{"formula": "InCu₇O₄", "sg": "C2/m, no. 12", "case": "neutral Va_{O} center (3-fold site), 24 atoms/cell", "xc": "DFT-HSE06", "remark": "doubtful", "calculated largest Eg near the Fermi energy [eV]": 0.945, "calculated E_gap (HOMO-LUMO) [eV]": 0.945}
{"formula": "cubic Ag₂O(111) slab", "case": "film thickness 8.1 Å", "xc": "DFT-PBEsol", "EA [eV]": 4.57}